3C-carborundum (space group F-43m), pair made of substitutional O on the C site and a C antisite on the Si site (O_C–C_Si), 3C polytype, charge +1, spin 1/2, about C3v symmetry, nucleus: C with 3 C at 1.56 Å, part of the defect and with the most spin | HSE06 | smallest-magnitude principal value of the ¹³C hyperfine tensor: 31.6 MHz | ¹³C hyperfine tensor eigenvalue with the second-largest absolute value: 31.6 MHz | principal ¹³C hyperfine coupling constant of largest magnitude: 171 MHz | part of the ¹³C hyperfine constant a_iso due to core-electron spin polarization: -56.2 MHz
C (space group Fd-3m), Al on C's site next to a vacancy of C, charge -1, spin 1, about D3d symmetry, nucleus: C with 4 C at 1.52 to 1.55 Å, 1.52 Å from the atom with the most spin, mean of 6 alike | HSE06 | smallest-magnitude principal value of the ¹³C hyperfine tensor: -3.69 MHz | ¹³C hyperfine tensor eigenvalue with the second-largest absolute value: -4.86 MHz | principal ¹³C hyperfine coupling constant of largest magnitude: -5.05 MHz | part of the ¹³C hyperfine constant a_iso due to core-electron spin polarization: 0.35 MHz